Simulation summary

MACE-MPA-0 (machine-learned potential) run on hexagonal Sc2PAs(11-20) surface [No. 194], 5.6 Å thick film finished: surface energy per unit area = 1.33 J/m2
MS-PBEl run on tetragonal Ga4Si2TeSe [No. 82] finished: directionally averaged hole effective mass (harmonic mean) = 0.169 m0, enthalpy of mixing ΔH_mix from the I-42d end members Ga2SiTe and Ga2SiSe = 8.313 meV atom⁻¹
hybrid DFT (HSE06) run on hexagonal HfCu2(11-20) surface [No. 191], 12.7 Å thick film finished: calculated energy band gap = 0.00 eV
hybrid DFT (HSE06) run on Au2In2BiSb [P-4m2] (remark: doubtful: it includes the strain energy of another functional's geometry) finished: formation energy per atom = -0.10 eV atom⁻¹
MACE-MPA-0 (machine-learned potential) run on hexagonal Zr2Fe3Si [No. 194] finished: formation energy per atom = -0.53 eV atom⁻¹
MACE-MPA-0 (machine-learned potential) run on rhombohedral Ti2TaMo2 [No. 166] finished: formation energy per atom = -0.14 eV atom⁻¹
DFT (r2SCAN) run on GeBiTe3 [P-1] finished: a-axis length = 4.273 Å, lattice parameter b = 6.189 Å, c-axis lattice parameter = 12.26 Å
DFT (r2SCAN) run on triclinic Sn3Si4C3 [No. 1] finished: a-axis length = 3.651 Å, lattice parameter b = 3.653 Å, c-axis lattice parameter = 15.64 Å